DFT results

Calculations on the reaction CH3OH* → CH3O* + H* on Ir(111) precovered with 2.9 CH2CHCH2 per nm² (1.03 nm² cell) with harmonic transition-state theory on r2SCAN+rVV10//rev-vdW-DF2 (remark: the same calculation in rev-vdW-DF2 missed its lab check on clean surfaces' barriers; any barrier to entering the layer is left out) yield a log10 of the reactive sticking probability at 300 °C, assuming no blocking by the layer of -1.8.

Calculations on the formation of (CH3)3CNH* and H* from (CH3)3CNH2* on the Mo(110) slab with Cp preadsorbed at a surface density of 2.3 nm⁻² (supercell area of 1.75 nm²) with harmonic transition-state theory on r2SCAN+rVV10//rev-vdW-DF2 (remark: the same calculation in rev-vdW-DF2 missed its lab check on clean surfaces' barriers; any barrier to entering the layer is left out; may be too fast, as any rise to the separated fragments isn't counted) yield a log10 of the reactive sticking probability at 300 °C, assuming no blocking by the layer of -0.3.

Calculations on the reaction Ru(CH2CHCHCH2)(PhEt)* → Ru(CH2CHCHCH2)* + PhEt* on Ru(10-15) precovered with 5.9 CO per nm² (1.69 nm² cell, PhEt: ethylbenzene) with harmonic transition-state theory on optB88-vdW//rev-vdW-DF2 (remark: the same calculation in rev-vdW-DF2 missed its lab check on clean surfaces' barriers; any barrier to entering the layer is left out; the saddle is mainly another motion than the bond's breaking; may be too fast, as any rise to the separated fragments isn't counted) yield a log10 of the reactive sticking probability at 300 °C, assuming no blocking by the layer of 0.0.

With harmonic transition-state theory on optB88-vdW//rev-vdW-DF2, we obtain for the reaction SiH3N(CH3)2* → SiH2N(CH3)2* + H* on Si-terminated CoSi2(111) precovered with 1.8 PF3 per nm² (1.12 nm² cell) (remark: the same calculation in rev-vdW-DF2 missed its lab check on clean surfaces' barriers; any barrier to entering the layer is left out; may be too fast, as any rise to the separated fragments isn't counted) a log10 of the reactive sticking probability at 300 °C, assuming no blocking by the layer of -2.2.

Calculations on adsorbed Al(CH3)2Cl splitting into adsorbed Al(CH3)Cl and adsorbed CH3 on the Al-terminated (110) facet of Al3Ta, precovered with 8.6 CH3O nm⁻² (supercell area of 1.4 nm²) with harmonic transition-state theory on rev-vdW-DF2 (remark: this method missed its lab check on clean surfaces' barriers; the layer has a lower arrangement that the search missed; the surface itself rearranges; the layer rearranges into a higher form than its reference, and a lower one may exist; may be too fast, as any rise to the separated fragments isn't counted) yield a log10 of the reactive sticking probability at 300 °C, assuming no blocking by the layer of -18.2.

With harmonic transition-state theory on rev-vdW-DF2, we obtain for Cu(hfac)(cod)* → Cu(cyclo[CCH2CH2CHCHCH2CH2CH])(hfac)* + H* on the Al-terminated θ-CuAl2(001) surface with 3.8 CH3 nm⁻² preadsorbed (1.83 nm² cell, cod: 1,5-cyclooctadiene, hfac: hexafluoroacetylacetonate) (remark: this method missed its lab check on clean surfaces' barriers; the surface itself rearranges; the search may have missed a lower arrangement of the layer; the barrier may be too low, as DFT didn't follow the whole path; may be too fast, as any rise to the separated fragments isn't counted) a log10 of the reactive sticking probability at 300 °C, assuming no blocking by the layer of 0.0.

Calculations on the reaction Ti(N(CH3)2)2Cl2* → Ti(N(CH3)2)2Cl* + Cl* on Al-terminated γ-TiAl(110) precovered with 7.3 Cl per nm² (supercell area of 1.37 nm²) with harmonic transition-state theory on RPBE//rev-vdW-DF2 (remark: the layer has a lower arrangement that the search missed; the saddle has no imaginary mode on a rigid slab; the surface itself rearranges; counts from the reactant's rearranged layer; the top may be too high, as its layer is in a higher form than the reactant's; the search may have missed a lower arrangement of the layer; may include a further rebuilding of the surface; the layer is metastable; any barrier to entering the layer is left out; may be too fast, as any rise to the separated fragments isn't counted) yield a log10 of the reactive sticking probability at 300 °C, assuming no blocking by the layer of -37.0.

With harmonic transition-state theory on rev-vdW-DF2, we obtain for the reaction Rh(EtCp)(cod)* → Rh(cyclo[CH2CH2CHCHCH2CHCHCH])(EtCp)* + H* on Rh(211) precovered with 11.2 H per nm² (1.78 nm² cell, cod: 1,5-cyclooctadiene) (remark: this method missed its lab check on clean surfaces' barriers; the barrier may be too high, as the path starts above the reactants' lowest state; may be too fast, as any rise to the separated fragments isn't counted) a log10 of the reactive sticking probability at 300 °C, assuming no blocking by the layer of 0.0.

With harmonic transition-state theory on r2SCAN+rVV10//rev-vdW-DF2, we obtain for the reaction Ni(CH2CHCH2)(Cp)* → Ni(CH2CHCH)(Cp)* + H* on Ni/Si-terminated NiSi(111) precovered with 5.2 Cl per nm² (supercell area of 1.16 nm²) (remark: the same calculation in rev-vdW-DF2 missed its lab check on clean surfaces' barriers; the layer rearranges into a higher form than its reference, and a lower one may exist; the search may have missed a lower arrangement of the layer; the barrier may be too low, as DFT didn't follow the whole path; any barrier to entering the layer is left out; may be too fast, as any rise to the separated fragments isn't counted) a log10 of the reactive sticking probability at 300 °C, assuming no blocking by the layer of -3.7.

Calculations on the dissociation of MoO2Cl2* into MoOCl2* and O* on the Si-terminated Mo3Si(110) surface precovered with 8.9 Si atoms/nm² (supercell area of 1.35 nm²) with harmonic transition-state theory on optB88-vdW//rev-vdW-DF2 (remark: the same calculation in rev-vdW-DF2 missed its lab check on clean surfaces' barriers; may be too fast, as any rise to the separated fragments isn't counted) yield a log10 γ at 300 °C, γ = reaction probability per gas-surface collision of 0.0.

Calculations on the reaction Ni(Me-amd)2* → Ni(CH3NC(CH3)NCH2)(Me-amd)* + H* on Al/Ni-terminated NiAl(110) precovered with 7.3 CH3 per nm² (1.64 nm² cell, Me-amd: N,N'-dimethylacetamidinate) with harmonic transition-state theory on RPBE//rev-vdW-DF2 (remark: the barrier may be far too high, as the path may not begin at the reactant's lowest pose; the surface itself rearranges; the layer rearranges into a higher form than its reference, and a lower one may exist; may be too fast, as any rise to the separated fragments isn't counted) yield a log10 of the reactive sticking probability at 300 °C, assuming no blocking by the layer of -50.5.

Calculations on the reaction IrCl(CO)3* → IrCl(CO)2* + CO* on Si-terminated IrSi(011) (axes b < a < c) precovered with 3.8 N(CH3)2 per nm² (1.57 nm² cell) with harmonic transition-state theory on r2SCAN+rVV10//rev-vdW-DF2 (remark: the same calculation in rev-vdW-DF2 missed its lab check on clean surfaces' barriers; the saddle has no imaginary mode on a rigid slab; any barrier to entering the layer is left out; may be too fast, as any rise to the separated fragments isn't counted) yield a log10 of the reactive sticking probability at 300 °C, assuming no blocking by the layer of 0.0.

With harmonic transition-state theory on optB88-vdW//rev-vdW-DF2, we obtain for the reaction AlH(CH3)2* → Al(CH3)2* + H* on Al-terminated Al3Ti(110) precovered with 3.6 CH3CH(CH3)O per nm² (1.4 nm² cell) (remark: the same calculation in rev-vdW-DF2 missed its lab check on clean surfaces' barriers; the layer rearranges into a higher form than its reference, and a lower one may exist; the barrier may be too low, as DFT didn't follow the whole path) a log10 of the reactive sticking probability at 300 °C, assuming no blocking by the layer of -4.9.

With harmonic transition-state theory on RPBE//rev-vdW-DF2, we obtain for the reaction SiH2Cl2* → SiHCl2* + H* on Si-terminated C54-TiSi2(111) precovered with 3.9 (Cp) per nm² (supercell area of 1.82 nm²) (remark: the layer has a lower arrangement that the search missed; the barrier may be too high, as the path starts above the reactants' lowest state; the surface itself rearranges; the layer rearranges into a higher form than its reference, and a lower one may exist; the saddle is mainly another motion than the bond's breaking) a log10 of the reactive sticking probability at 300 °C, assuming no blocking by the layer of -22.8.

Calculations on the reaction AlH(CH3)2* → AlH(CH3)* + CH3* on Al-terminated RuAl(100) precovered with 2.5 (EtCp) per nm² (1.61 nm² cell) with harmonic transition-state theory on optB88-vdW//rev-vdW-DF2 (remark: the same calculation in rev-vdW-DF2 missed its lab check on clean surfaces' barriers; the barrier may be too high, as the path starts above the reactants' lowest state; the layer rearranges into a higher form than its reference, and a lower one may exist; the search may have missed a lower arrangement of the layer; the barrier may be too low, as DFT didn't follow the whole path) yield a log10 of the reactive sticking probability at 300 °C, assuming no blocking by the layer of -8.9.

With harmonic transition-state theory on optB88-vdW//rev-vdW-DF2, we obtain for CoH(PF3)4* → Co(PF3)4* + H* on Co-precovered Co/Si-terminated CoSi(100) (20.5 Co/nm²) (supercell area of 1.56 nm²) (remark: the same calculation in rev-vdW-DF2 missed its lab check on clean surfaces' barriers; may be too fast, as any rise to the separated fragments isn't counted) a log10 γ at 300 °C, γ = reaction probability per gas-surface collision of 0.0.